[ωB97M-V without VV10//ωB97X-D3(BJ)] gaseous Zr(O)H, name: hydridooxozirconium (remark: not checked against measurements): mean static electronic polarizability ⟨α⟩ = 14.7 Å^3
[scalar-relativistic PBE0] an isolated pair of neutral Cl and Cu atoms, lowest electronic state found, classical scattering by the repulsive part of the potential, by centre-of-mass energy (remark: not checked against measurements): σm at 100 eV = 2.98 Å², σm at 300 eV = 1.80 Å², σm at 1000 eV = 0.962 Å², σm at 3000 eV = 0.459 Å²
[r2SCAN+rVV10] Fe adatom on Ni(111) (remark: this method missed its lab check on metal adatoms): adsorption energy relative to the free atom (negative = bound) = -4.054 eV
[r2SCAN+rVV10] Rh adatom on Rh(111), ε_biax = +3% (remark: this method missed its lab check on metal adatoms; functionals disagree on its spin; the slab's magnetism may be an artefact): adsorption energy relative to the free atom (negative = bound) = -4.331 eV
[rev-vdW-DF2//r2SCAN+rVV10] H-covered Si(001)-(2×1) with rebonded SB step edges, apart from the reacting sites, reaction NH3(g) → NH2* + H* (dissociative adsorption) at two neighbouring rebonded atoms at a step's foot (bare Si and bare Si), surface supercell of 4.73 nm² (remark: not checked against measurements): energy of adsorption before reaction, with negative values for bound states = -1.42 eV, ΔE_rxn from the separated reactants to the product = -2.49 eV
[r2SCAN+rVV10] amorphous Al3O3N, one H2O molecule, at one cell's lowest site, centred 2 Å from the nearest atom of the undisturbed glass, closest contact H to O 1.42 Å, at rest (remark: a learned potential made the glass; bonds of the glass change; for the intact gas, which may also react with the glass): 7th highest harmonic vibrational wavenumber of the guest in the rigid glass = 590 1/cm, 8th highest harmonic vibrational wavenumber of the guest in the rigid glass = 410 1/cm, 9th highest harmonic vibrational wavenumber of the guest in the rigid glass = 290 1/cm
[B2GP-PLYP-D3(BJ)//ωB97X-D3(BJ)] gas-phase dissociative ionization e⁻ + AlH(NEtMe2) → Al(NEtMe2) + H⁺ + 2 e⁻ (remark: not checked against measurements): thermochemical onset at 0 K = 16.61 eV
[HSE06 (partly with r2SCAN force constants) + T-matrix and Boltzmann transport] cubic BAs, magnesium-on-boron substitution (Mg_B), charge state -1, free-carrier scattering neglected, defect concentration 1 × 10²⁰ cm⁻³ (remark: the same calculation in r2SCAN missed its lab check on dopants that give free carriers): mean phonon relaxation rate due to defect scattering at 1.5 THz = 0.66 ns⁻¹, mean phonon relaxation rate due to defect scattering at 2 THz = 2.6 ns⁻¹, mean phonon relaxation rate due to defect scattering at 3 THz = 120 ns⁻¹, mean phonon relaxation rate due to defect scattering at 4 THz = 110 ns⁻¹, mean phonon relaxation rate due to defect scattering at 6 THz = 83 ns⁻¹, mean phonon relaxation rate due to defect scattering at 8 THz = 60 ns⁻¹
[r2SCAN meta-GGA] O-covered fcc Cu(111), 7.9 O atoms nm⁻², random deposition followed by annealing, sample-averaged (N = 2), 89 Å² surface area per cell: avg. Cu-O bond length, deposit–substrate = 1.92 Å
[a collision-limit estimate on PBE0-D3(BJ)] the gas-phase reaction Ti(NMe2)3(OPh) → Ti(NMe2)3 + OPh (remark: not checked against measurements): upper bound on log10(k∞/s⁻¹) at 200 °C = -21.5, upper bound on log10(k∞/s⁻¹) at 300 °C = -14.3, upper bound on log10(k∞/s⁻¹) at 400 °C = -9.2
[rev-vdW-DF2] CH₂C(C)CH₂* → CH₂CC* + CH₂* on Al-terminated Al₃Ta(110): C–C distance at the transition state (breaking bond) = 2.12 Å, magnitude of the TS imaginary frequency with the slab atoms held fixed = 402 1/cm, net Bader charge on the adsorbate in the activated complex = -3.51 e, ZPE difference between transition state and initial state = -0.11 eV
[r2SCAN-D4//ωB97X-D3(BJ)] dissociative ionization of gaseous GeH₂(NH₂) by electron impact to give GeH₂ + NH₂⁺ + 2 e⁻ (remark: not checked against measurements): thermochemical onset at 0 K = 13.72 eV
[PBEsol ΔSCF on r2SCAN+rVV10 geometries] a-InGaZnO₄ functionalized with OH at 6.9 groups/nm², surface Ga atom (bonded to 3 O, and to Cl of the adsorbate; 1.1 Å below the adsorbate-free surface's top heavy atom) beside reacted MoO2Cl2 (split into ClMoO2 (on O) and Cl (on Ga)), adsorbed at a surface density of 0.86 × 10¹⁴ per cm² (remark: its lab check passed, but had no case like this; one small patch, and a learned potential made the glass; the surface is metastable, as it has a lower form; its calibration, in a metal, may not carry over; other products may be lower): Ga 2p3/2 core-electron binding energy (CEBE) from the adsorbate-free substrate's vacuum level on a scale anchored to one measured line = 1122.27 eV
[r2SCAN+rVV10] pristine C54-TiSi₂(001), full inhibitor layer of trimethoxy(propyl)silane (bound by Si(nPr)(OMe)3 → SiC5H13O2* + CH3O*), grafting density 1.3 molecules/nm², 1.57 nm² simulation cell (remark: sensitive to the site; the slab has a lower form): maximum pinhole diameter after loss of the most weakly bound molecule = 8.4 Å, A_vdW/A_surface, with A_vdW the area covered by the molecules' van der Waals spheres = 0.78, D_max of the openings in the layer = 1.9 Å, mean thickness of the molecular layer, from the surface to each molecule's top atom = 4.7 Å
[PBE0-D3(BJ)/SMD//B3LYP-D4 with no outer waters] aqueous conversion of [Fe(C2H8N2)(OH)(H2O)3]²⁺ (octahedral, sextet, ligand bound by 2 amine N) to [Fe(C2H8N2)(OH)(H2O)2]²⁺ (trigonal bipyramidal, sextet, ligand bound by 2 amine N), balanced by liquid water; ligand, in any protonation state: ethylenediamine (remark: not checked against measurements): standard free energy change ΔG° at 25 °C = 16.4 kJ mol⁻¹
[r2SCAN on HSE06 geometries] 4H-SiC (P6₃mc, No. 186), arsenic–vacancy defect pair (As_Si–V_Si), 4H structure, defect charge -1, electron spin 1, pair of quasicubic Si lattice sites, roughly C1 symmetry (remark: such values missed their lab check; not corrected for spin contamination): spin-spin contribution to the zero-field splitting D = -2477 MHz, unsigned ZFS E value (electron spin dipolar term only) = 633 MHz
[HSE06 hybrid DFT] wurtzite GaN (P6₃mc, No. 186), germanium–vacancy defect pair (Ge_Ga–V_Ga), charge -1, spin 1/2, about Cs symmetry, nucleus: Ga with 4 N at 1.92 to 1.98 Å, 1.92 Å from the atom with the most spin, mean of 2 alike (remark: the isotropic part lacks core polarization): gallium-69 contact hyperfine constant = -96.7 MHz, ⁶⁹Ga anisotropic hyperfine parameter b (A∥ = a + 2b) = 0.96 MHz
[r2SCAN+rVV10] a single W adatom on Ru(0001) under 1.5% of biaxial compression (remark: this method missed its lab check on metal adatoms): adsorption energy relative to the free atom (negative = bound) = -6.695 eV
[r2SCAN+rVV10] phosphosilicate glass (PSG) with P:Si = 1:8 (Si₃₂P₄O₇₄ model), reaction P-O + H2 → P-H + H-O of one molecule with one P-O bond, one typical scissile bond of 1.55 Å, first coordination shell of the attacked P: 4 O, of the leaving O: 1 P and 1 Si subtending 145° (remark: this method missed its lab check on reaction energies; the glass is a bond-switching model): ΔE_rxn (vs. free molecule + empty glass, negative = favourable) = 0.42 eV
[r2SCAN molecular dynamics] bare monoclinic HfO2(-111), one impact of a neutral 35 eV Ar atom, incident along the normal, aimed at a point 0.1 Å from the highest atom, which is O, on a line that passes 0.10 Å from O at the top and 1.82 Å from Hf 0.9 Å below the top, slab at 0 K, depths below the host's highest atom, negative above it (remark: one trajectory, not a mean): Ek(projectile) at t = 1 fs = 35.00 eV, Ek(projectile) at t = 6 fs = 34.84 eV, Ek(projectile) at t = 11 fs = 33.06 eV, Ek(projectile) at t = 16.5 fs = 22.92 eV, Ek(projectile) at t = 20.5 fs = 11.29 eV, Ek(projectile) at t = 26.1 fs = 3.36 eV
[transition-state theory with Eckart tunneling on ωB97M-V//ωB97X-D3(BJ)] the gas-phase ligand exchange Ni(CH2CHCH2)2 + Si2H6 → NiH(CH2CHCH2) + CH2CHCH2SiH2SiH3 (remark: not checked against measurements): log10 of the reaction efficiency k/k_coll at 100 °C in the high-pressure limit = -16.1, log10 of the reaction efficiency k/k_coll at 200 °C in the high-pressure limit = -12.8, log10 of the reaction efficiency k/k_coll at 300 °C in the high-pressure limit = -11.3, log10 of the reaction efficiency k/k_coll at 400 °C in the high-pressure limit = -10.4
[r2SCAN+rVV10] pseudomorphic Ti/Ir(110), 2 monolayers: surface work function = 3.26 eV, d_min(first layer–Ir_sub) = 2.66 Å, q_Bader per atom (first layer) = 0.83 e, abs(ms) per atom in the topmost layer, Hirshfeld partitioning = 0.24 μ_B, top-layer εd relative to EF = 1.12 eV
[ωB97M-V//ωB97X-D3(BJ)] the gas-phase dissociation SnMeI → SnMe + I (remark: not checked against measurements): bond strength (BDE, 0 K) = 2.70 eV
[CCSD(T)//ωB97X-D3(BJ)] gaseous Ir(NH2)3, name: triamidoiridium (remark: not checked against measurements): IE_v = 7.72 eV, adiabatic IP = 7.75 eV, adiabatic electron affinity = 0.05 eV, vertical detachment energy (VDE) of the anion = 1.20 eV